Simulation summary

r2SCAN+rVV10 with HSE06 band edges gives the cobalt disilicide (111)/monolayer tin diselenide contact (remark: this method failed a lab check: a barrier's change between two contacts, against spectra) an electron Schottky barrier of 0.007 eV and a hole Schottky barrier of 1.428 eV.
r2SCAN with HSE06 band edges predicts that the beryllium/cadmium sulfide (10-10) interface (remark: this method failed a lab check: a barrier's change between two contacts on one III–V crystal; this method failed a lab check: a barrier's change between two nitrides or other such compounds on Si or Ge) has an electron Schottky barrier of -0.22 eV and a hole Schottky barrier of 2.38 eV.
r2SCAN with HSE06 band edges predicts that the WNi4/N-terminated diamond (111) interface (remark: this method failed its lab check) has an electron Schottky barrier of 0.66 eV and a hole Schottky barrier of 4.64 eV.
r2SCAN+rVV10 with HSE06 band edges predicts that strontium disulfide (001) contacted by diiridium phosphide (100) (remark: this method failed a lab check: a barrier's change between two metals on one substrate) has an electron Schottky barrier of 1.75 eV and a hole Schottky barrier of 0.63 eV.
r2SCAN with HSE06 band edges predicts that the Mo3Ga/silicon (001) interface (remark: this method failed its lab check) has an electron Schottky barrier of 0.53 eV and a hole Schottky barrier of 0.59 eV.
r2SCAN with HSE06 band edges predicts that the TaNi2Ga/AlGaSb2 (110) interface (remark: this method failed its lab check) has an electron Schottky barrier of 0.25 eV and a hole Schottky barrier of 0.60 eV.
r2SCAN+rVV10 with HSE06 band edges gives the Ta2Se/monolayer arsenene contact (remark: this method failed a lab check: a barrier's change between two contacts, against spectra) an electron Schottky barrier of 0.462 eV and a hole Schottky barrier of 1.643 eV.
r2SCAN+rVV10 with HSE06 band edges predicts that bismuth ferrite (11-20) contacted by CoPt (001) (remark: this method failed a lab check: a barrier's change between two metals on one substrate) has an electron Schottky barrier of 1.26 eV and a hole Schottky barrier of 2.12 eV.
r2SCAN+rVV10 with HSE06 band edges predicts that boron arsenide (110) contacted by ZrNi3 (10-11) (remark: this method failed a lab check: a barrier's change between two metals on one substrate) has an electron Schottky barrier of 1.28 eV and a hole Schottky barrier of 0.47 eV.
r2SCAN+rVV10 with HSE06 band edges gives IGZO (11-20) contacted by Cu3Sn (100) (remark: this method failed a lab check: a barrier's change between two metals on one substrate) an electron Schottky barrier of 0.28 eV and a hole Schottky barrier of 2.71 eV.
r2SCAN+rVV10 with HSE06 band edges predicts that sodium octafluoroprotactinate(V) (001) contacted by HfSiS (001) (remark: this method failed a lab check: a barrier's change between two metals on one substrate) has an electron Schottky barrier of 3.21 eV and a hole Schottky barrier of 3.09 eV.
r2SCAN with HSE06 band edges predicts that the Zr2Ni/silicon (001) interface (remark: this method failed its lab check) has an electron Schottky barrier of 0.31 eV and a hole Schottky barrier of 0.81 eV.
r2SCAN+rVV10 with HSE06 band edges predicts that C2/m TaAs2(10-1) on P212121 Ag2SiO3(001) (remark: this method failed a lab check: a barrier's change between two metals on one substrate) has an electron Schottky barrier of 0.32 eV and a hole Schottky barrier of 1.70 eV.
r2SCAN with hybrid band edges predicts that gallium arsenide covered by amorphous La0.6Al0.4O1.5 (remark: a learned potential made the glass; this method failed its lab check) has a conduction band offset (insulator minus the semiconductor) of 2.016 eV and a valence band offset (barrier for holes from the semiconductor into the insulator) of 2.72 eV.
r2SCAN+rVV10 with HSE06 band edges predicts that rhombohedral copper aluminum oxide (11-20) contacted by NbPd3 (112) (remark: this method failed a lab check: a barrier's change between two metals on one substrate) has an electron Schottky barrier of 1.44 eV and a hole Schottky barrier of 2.05 eV.
r2SCAN with HSE06 band edges gives the lithium/gallium antimonide (001) interface (remark: this method failed a lab check: a barrier's change between two contacts on one III–V crystal; this method failed a lab check: a barrier's change between two nitrides or other such compounds on Si or Ge) an electron Schottky barrier of 0.34 eV and a hole Schottky barrier of 0.20 eV.